Simulation summary

## oxygen vacancy near the a-Al$_{2}$O$_{3}$/a-InGa$_{3}$Zn$_{2}$O$_{8}$ interface, 5.1 Å into the amorphous Al2O3 from interface 2, total charge +1, reaction: H in the O vacancy → the vacancy + H on a nearby anion
r2SCAN + harmonic transition-state theory results
remark: one path at one site in one model; only H's modes are counted; no tunnelling; not checked against measurements
k$_{f}$,H/k$_{f}$,D at 125 °C: 2.3
k$_{f}$,H/k$_{f}$,D at 400 °C: 1.8